According to N12, the neutral point defect V_{Rh} in Mn2RhGa [No. 216] (32-atom supercell, referenced to the pure elements) (remark: not the ground state; doubtful: it includes the strain energy of another functional's geometry) has an E_form of -1.51 eV.

At the SOGGA level, a neutral O interstitial in Ca2RhPt3 [R-3m] (24-atom cell, from the pure elements) (remark: doubtful: it includes the strain energy of another functional's geometry) shows an E_form of -0.81 eV.

According to DFT (r2SCAN), a neutral N vacancy (site 2 of 3) in Hf5TiN5 [C2/m] (33-atom cell, from the pure elements) (remark: doubtful) has an E_form of 3.58 eV.

At the mBEEF level, the neutral point defect Au_{Ag} in AuAg2Sn [No. 123] (32-atom supercell, referenced to the pure elements) (remark: doubtful: it includes the strain energy of another functional's geometry) shows an E_form of 0.02 eV.

According to DFT (r2SCAN), a neutral vanadium antisite on the titanium site (site 2 of 4) in ZrTi4VN6 [No. 1] (36-atom supercell, referenced to the pure elements) has an E_form of 1.54 eV.

At the optB88-vdW level, the neutral point defect Cu_{i} in wurtzite ZnS (36-atom simulation cell, S-rich chemical potentials) (remark: doubtful: it includes the strain energy of another functional's geometry) shows an E_form of 3.22 eV.

According to DFT (LDA), the neutral point defect V_{Y} in Y2NiAl8 [No. 123] (33-atom supercell, referenced to the pure elements) (remark: doubtful: it includes the strain energy of another functional's geometry) has an E_form of 3.01 eV.

According to mBEEF, the neutral point defect Se_{Te} (site 2 of 5) in Be2Zn4SeTe5 [No. 8] (36-atom supercell, referenced to the pure elements) (remark: doubtful: it includes the strain energy of another functional's geometry) has an E_form of -0.54 eV.

At the HSE06+D3(BJ) level, a neutral H interstitial in Sr2TeBr2 [R-3m] (35-atom cell, from the pure elements) (remark: doubtful: it includes the strain energy of another functional's geometry) shows an E_form of 1.80 eV.

At the r2SCAN+rVV10 level, the neutral point defect Na_{i} in Na2ThF6 [No. 162] (27-atom supercell, referenced to the pure elements) (remark: doubtful: it includes the strain energy of another functional's geometry) shows an E_form of 1.33 eV.

According to r2SCAN+D3(BJ)-ATM, the neutral point defect Ga_{Sb} (site 6 of 7) in In3Ga3AlSb7 [No. 8] (42-atom supercell, referenced to the pure elements) (remark: doubtful: it includes the strain energy of another functional's geometry) has an E_form of 1.31 eV.

At the hybrid DFT (HSE06) level, the neutral point defect Zn_{i} in MgZn5S5Se [No. 160] (36-atom supercell, referenced to the pure elements) shows an E_form of 2.86 eV.

According to DFT (PBEsol), the neutral point defect V_{O} (site 4 of 7) in H2Ti6O13 [No. 12] (42-atom supercell, referenced to the pure elements) has an E_form of 5.30 eV.

At the hybrid DFT (HSE06) level, the neutral point defect V_{O} in LaYO3 [No. 187] (30-atom supercell, referenced to the pure elements) (remark: doubtful: it includes the strain energy of another functional's geometry) shows an E_form of 6.32 eV.

According to r2SCAN+D3(BJ), the neutral point defect O_{i} in PtNb2Se6 [No. 12] (27-atom supercell, referenced to the pure elements) has an E_form of -0.40 eV.

At the hybrid DFT (HSE06) level, the neutral point defect V_{Hf} (11-fold site) in Hf6GaBi2 [No. 189] (27-atom supercell, referenced to the pure elements) (remark: doubtful: it includes the strain energy of another functional's geometry) shows an E_form of 2.11 eV.

At the hybrid DFT (HSE06) level, the neutral point defect V_{La} in SrLa2Rh9 [No. 166] (36-atom supercell, referenced to the pure elements) (remark: doubtful: it includes the strain energy of another functional's geometry) shows an E_form of 4.70 eV.

At the hybrid DFT (HSE06) level, a neutral Al-on-In antisite (site 2 of 3) in In3Al5N6P2 [P3m1] (64-atom cell, from the pure elements) (remark: doubtful: it includes the strain energy of another functional's geometry) shows an E_form of -2.85 eV.

According to hybrid DFT (HSE06), the neutral point defect V_{Hf} in HfTa2Nb2C5 [No. 166] (40-atom supercell, referenced to the pure elements) (remark: doubtful: it includes the strain energy of another functional's geometry) has an E_form of 7.18 eV.

According to hybrid DFT (HSE06), the neutral point defect V_{Ga} (next to 8 Ga and 4 Hf) in ScHfGa6 [No. 123] (32-atom supercell, referenced to the pure elements) (remark: doubtful: it includes the strain energy of another functional's geometry) has an E_form of 0.46 eV.

At the optPBE-vdW level, the neutral point defect O_{i} in Nb2Pd9Zn [No. 123] (24-atom supercell, referenced to the pure elements) (remark: doubtful: it includes the strain energy of another functional's geometry) shows an E_form of -0.36 eV.

According to hybrid DFT (HSE06), a neutral Ga-on-Sb antisite in Zr5Ga2Sb [Fmmm] (32-atom cell, from the pure elements) (remark: doubtful: it includes the strain energy of another functional's geometry) has an E_form of 1.40 eV.

At the SCAN+rVV10 level, the neutral point defect Mo_{V} (site 1 of 2) in V2TiMoS8 [No. 25] (24-atom supercell, referenced to the pure elements) (remark: doubtful: it includes the strain energy of another functional's geometry) shows an E_form of 0.59 eV.

At the DFT (PBEsol) level, the neutral point defect V_{C} in Hf3C2Sn MAX phase (36-atom supercell, referenced to the pure elements) shows an E_form of 3.00 eV.